## wurtzite gallium nitride (space group P63mc, hexagonal), Mn_{Ga}-Al_{Ga} complex, charge +1, spin 3/2, about C1 symmetry, nucleus: Ga with 4 N at 1.93 to 2.00 Å, 3.19 Å from the atom with the most spin
DD-PBE0 on HSE06 geometries results
e²qQ/h for ⁶⁹Ga: 16.5 MHz
Voronoi spin population of the atom: 0.009 electrons

## β-gallium oxide, Os_{Ga} center, charge +1, spin 1, on the Ga site with 6 O at a mean 2.00 Å, about Cs symmetry, nucleus: Ga with 6 O at 1.92 to 2.09 Å, 3.11 Å from the atom with the most spin, mean of 2 alike
DD-PBE0 on HSE06 geometries results
e²qQ/h for ⁶⁹Ga: 10.5 MHz
Voronoi spin population of the atom: -0.002 electrons